Calculations on an In(101)/SrMg2As2(0001) stack with r²SCAN+rVV10 yield a minimum distance across the interface d_min of 2.95 Å and an interfacial dipole of 0.729 eV.
Calculations on the InAs(110)–ZrSi2 interface with r²SCAN with HSE06 band edges (remark: this method failed a lab check: a barrier's change between two contacts on one III–V crystal; this method failed a lab check: a barrier's change between two nitrides or other such compounds on Si or Ge) yield a Schottky barrier Φn of -0.207 eV and a Schottky barrier Φp of 0.456 eV.
Calculations on an Al(110)/AlGa3N4(010) [wurtzite (11-20)] stack with r²SCAN+rVV10 (remark: this method failed a lab check: work of separation) yield a work of separation W_sep of 1.90 J/m^2.
With r²SCAN+rVV10, we obtain for a MoB2(10-14)/LaRhO3(001) stack (remark: this method failed a lab check: work of separation) a work of separation W_sep of 3.25 J/m^2.
With r2SCAN meta-GGA, we obtain for Ti2Ge in P-62m a magnetization M of 0.0 μB per atom.
Calculations on Ti8Pt5Be11 in Pmm2 with r2SCAN meta-GGA yield a formation energy per atom of -0.6 eV per atom.
With r²SCAN+rVV10, we obtain for an IrGe(001)/CaS(100) stack (remark: this method failed a lab check: work of separation) a work of separation W_sep of 0.762 J/m^2.
With r²SCAN+rVV10 with HSE06 band edges, we obtain for Fm-3m CaF2(111) on I41/amd YPO4(110), fit 2 a valence band discontinuity ΔEv (positive if higher in CaF2) of -2.20 eV and a conduction band discontinuity ΔEc (positive if higher in CaF2) of -0.576 eV.
Calculations on a BeS(110)/MgAl2O4(110) stack with r²SCAN+rVV10 yield a work of separation W_sep of 1.37 J/m^2, a minimum distance across the interface d_min of 1.57 Å and an interfacial dipole of 1.02 eV.
With r2SCAN meta-GGA, we obtain for the (21-30) surface of Y3Ni2RuAl3 in P-62m (no spin) a surface energy per unit area of 1.5 J/m^2.
With DFT (PBEsol), we obtain for beta-zinc pyrovanadate in C2/m a D_calc of 4.34 g/cm^3 and a decomposition energy ΔEd (compound minus competing phases) of 23 meV per atom.
Calculations on WC-type niobium mononitride (partner: Zn(0001)) with r²SCAN+rVV10 yield an adhesion energy per unit area on Zn(0001) calculated with r2SCAN+rVV10 of 2.48 J/m^2 and a wetting ratio Wad/2γ with Zn(0001) (r²SCAN+rVV10) of 2.08.